DFT results

Task: estimate the r²SCAN+rVV10 result for ordered Sn0.5Si3Ge2.5C (space group R3m, no. 160).
Answer: near-Fermi-level density of states (DOS, window half-width ≈ 0.4 eV) 0.062 states/eV per atom

Q: What does GGA-PBEsol give for ordered Nb0.5Ta0.5Al5 (space group P312, no. 149)?
A: The near-Fermi-level density of states (DOS, window half-width ≈ 0.4 eV) is 0.562 states/eV per atom.

Q: What does GGA-PBEsol give for Al3Co4Si4 (space group I-43m, no. 217) (at the lattice parameters of Mg3Co4Si4)?
A: The near-Fermi-level density of states (DOS, window half-width ≈ 0.4 eV) is 0.436 states/eV per atom.

Q: What does OFR2 give for Ta2Nb2S7Se (space group P3m1)?
A: The near-Fermi-level density of states (DOS, window half-width ≈ 0.4 eV) is 0.513 states/eV per atom.

Q: What does HISS give for AlPt (space group Pmma, no. 51)?
A: The near-Fermi-level density of states (DOS, window half-width ≈ 0.4 eV) is 0.237 states/eV per atom.

Q: What does r²SCAN give for Ta2Nb4Mo5W (space group I4/mmm, no. 139)?
A: The near-Fermi-level density of states (DOS, window half-width ≈ 0.4 eV) is 0.721 states/eV per atom, the maximum zone-centre vibrational frequency of the computational cell is 254.4 cm^-1 and the ΔE_mix vs. P4/mmm TaNb2Mo3 and P4/mmm TaNb2W3 is -0.953 meV per atom.

Q: What does GAM give for Y4Cu3AgSn2 (space group Cm, no. 8) (remark: doubtful: it relaxed to a cell whose proportions differ from the given one's by over 8%)?
A: The near-Fermi-level density of states (DOS, window half-width ≈ 0.4 eV) is 0.736 states/eV per atom and the ΔE_mix vs. Cmmm Y2Cu2Sn and Cmmm Y2Ag2Sn is 15.58 meV per atom.

Task: estimate the GGA-PBEsol result for Pt3Ge2 (space group Cmcm, no. 63).
Answer: near-Fermi-level density of states (DOS, window half-width ≈ 0.4 eV) 0.384 states/eV per atom

Q: What does MS-PBEl give for MnFe5 (space group P2/m, no. 10)?
A: The near-Fermi-level density of states (DOS, window half-width ≈ 0.4 eV) is 0.855 states/eV per atom, the near-EF spin polarization is 41.71 % and the maximum site-projected spin moment is 2.174 μB.

Q: What does TM give for TiFe4Au (space group F-43m) (remark: doubtful)?
A: The near-Fermi-level density of states (DOS, window half-width ≈ 0.4 eV) is 0.876 states/eV per atom, the near-EF spin polarization is -39.25 % and the maximum site-projected spin moment is 2.266 μB.

Task: estimate the vdW-DF-cx result for NaCl-type hafnium carbide.
Answer: near-Fermi-level density of states (DOS, window half-width ≈ 0.4 eV) 0.143 states/eV per atom

Task: estimate the HSE06 result for ScAgAl (space group Amm2, no. 38).
Answer: near-Fermi-level density of states (DOS, window half-width ≈ 0.4 eV) 0.513 states/eV per atom

Q: What does HSE12s give for ordered Sn2Se0.5S2.5 (space group Pm, no. 6)?
A: The near-Fermi-level density of states (DOS, window half-width ≈ 0.4 eV) is 0.261 states/eV per atom.

Task: estimate the HSE06 result for Au3Ag (space group Cmmm, no. 65).
Answer: near-Fermi-level density of states (DOS, window half-width ≈ 0.4 eV) 0.255 states/eV per atom

Task: estimate the v2-sregTM result for In2AsN (space group P4/mmm, no. 123).
Answer: near-Fermi-level density of states (DOS, window half-width ≈ 0.4 eV) 0.428 states/eV per atom

Q: What does GGA-PBEsol give for ordered AlSb0.5As0.5 (space group P4/mmm, no. 123)?
A: The near-Fermi-level density of states (DOS, window half-width ≈ 0.4 eV) is 0.446 states/eV per atom and the maximum zone-centre vibrational frequency of the computational cell is 278.9 cm^-1.